Calculated properties

Hf3ZrCN2 (R3m)
functional: PET-OMAD-S (machine-learned potential)
C44: 80.94 GPa
Poisson's ratio (Voigt–Reuss–Hill average): 0.265
polycrystalline longitudinal sound velocity: 5.245 km/s
v_t (polycrystal): 2.965 km/s
θ_D from the mean sound velocity: 412.9 K

Mn6Si (R-3m)
functional: SevenNet-l3i5 (machine-learned potential)
C44: 56.90 GPa
Poisson's ratio (Voigt–Reuss–Hill average): 0.338
polycrystalline longitudinal sound velocity: 6.185 km/s
v_t (polycrystal): 3.062 km/s
θ_D from the mean sound velocity: 458.1 K

Ti2W7 (P-3m1)
functional: PET-OMat-S (machine-learned potential)
C44: 79.38 GPa
Poisson's ratio (Voigt–Reuss–Hill average): 0.360
polycrystalline longitudinal sound velocity: 4.690 km/s
v_t (polycrystal): 2.195 km/s
θ_D from the mean sound velocity: 291.6 K

Sn7SSe4Te2 (R-3m)
functional: MACE-MPA-0 (machine-learned potential)
C44: 33.38 GPa
Poisson's ratio (Voigt–Reuss–Hill average): 0.305
polycrystalline longitudinal sound velocity: 3.492 km/s
v_t (polycrystal): 1.849 km/s
θ_D from the mean sound velocity: 201.1 K

Mn2CoGe (P4/mmm)
functional: MACE-MPA-0 (machine-learned potential)
C44: 128.3 GPa
Poisson's ratio (Voigt–Reuss–Hill average): 0.260
polycrystalline longitudinal sound velocity: 5.257 km/s
v_t (polycrystal): 2.994 km/s
θ_D from the mean sound velocity: 430.2 K

LaLuSbBi (R3m)
functional: MACE-MPA-0 (machine-learned potential)
C44: 42.48 GPa
Poisson's ratio (Voigt–Reuss–Hill average): 0.261
polycrystalline longitudinal sound velocity: 3.344 km/s
v_t (polycrystal): 1.901 km/s
θ_D from the mean sound velocity: 197.2 K

Pb2FeH6 (Fm-3m)
functional: LDA
C44: 4.53 GPa
optical transition energy (median): 4.223 eV
Poisson's ratio (Voigt–Reuss–Hill average): 0.412
polycrystalline longitudinal sound velocity: 3.019 km/s
v_t (polycrystal): 1.167 km/s
θ_D from the mean sound velocity: 180.8 K

ordered Cd0.8Hg0.2S0.2Te0.8 (R3m)
functional: Stillinger-Weber (force field)
C44: 19.04 GPa
Poisson's ratio (Voigt–Reuss–Hill average): 0.301
polycrystalline longitudinal sound velocity: 3.452 km/s
v_t (polycrystal): 1.842 km/s
θ_D from the mean sound velocity: 193.1 K

Pt4NiCu5 (P4/mmm)
functional: EAM (force field)
remark: doubtful: it relaxed to a cell whose proportions differ from the given one's by over 8%
C44: 80.80 GPa
Poisson's ratio (Voigt–Reuss–Hill average): 0.367
polycrystalline longitudinal sound velocity: 3.986 km/s
v_t (polycrystal): 1.827 km/s
θ_D from the mean sound velocity: 264.2 K

Ce2FeO4 (I4/mmm)
functional: SevenNet-l3i5 (machine-learned potential)
remark: doubtful: it relaxed to a cell whose proportions differ from the given one's by over 8%
C44: 8.44 GPa
Poisson's ratio (Voigt–Reuss–Hill average): 0.439
polycrystalline longitudinal sound velocity: 4.618 km/s
v_t (polycrystal): 1.521 km/s
θ_D from the mean sound velocity: 214.2 K

AgCuPS4 (I-4)
functional: MACE-MPA-0 (machine-learned potential)
C44: 13.96 GPa
Poisson's ratio (Voigt–Reuss–Hill average): 0.353
polycrystalline longitudinal sound velocity: 3.441 km/s
v_t (polycrystal): 1.640 km/s
θ_D from the mean sound velocity: 195.7 K

FeCo4Ga5 (P4/mmm)
functional: SevenNet-l3i5 (machine-learned potential)
C44: 80.35 GPa
Poisson's ratio (Voigt–Reuss–Hill average): 0.351
polycrystalline longitudinal sound velocity: 5.286 km/s
v_t (polycrystal): 2.533 km/s
θ_D from the mean sound velocity: 370.0 K

Mg2NiGa3 (R-3m)
functional: SevenNet-l3i5 (machine-learned potential)
C44: 24.29 GPa
largest normal-mode wavenumber at the simulation cell's Brillouin-zone center: 280.1 cm⁻¹
Poisson's ratio (Voigt–Reuss–Hill average): 0.371
polycrystalline longitudinal sound velocity: 4.583 km/s
v_t (polycrystal): 2.076 km/s
θ_D from the mean sound velocity: 274.8 K

Ta3Ni2 (I4/mmm)
functional: MACE-MPA-0 (machine-learned potential)
C44: 88.59 GPa
Poisson's ratio (Voigt–Reuss–Hill average): 0.318

KAsSeTe (R3m)
functional: PET-MAD-S 1.6 (machine-learned potential)
C44: 18.85 GPa
Poisson's ratio (Voigt–Reuss–Hill average): 0.286
polycrystalline longitudinal sound velocity: 3.585 km/s
v_t (polycrystal): 1.962 km/s
θ_D from the mean sound velocity: 211.1 K

InGaAl5As7 (R3m)
functional: PET-OMAD-S (machine-learned potential)
C44: 29.50 GPa
Poisson's ratio (Voigt–Reuss–Hill average): 0.276
empirically estimated Vickers hardness: 5.110 GPa
polycrystalline longitudinal sound velocity: 5.077 km/s
v_t (polycrystal): 2.825 km/s
θ_D from the mean sound velocity: 326.5 K